Computed values

[r²SCAN+U] MnCrF5 (No. 15): incompressibility = 87 GPa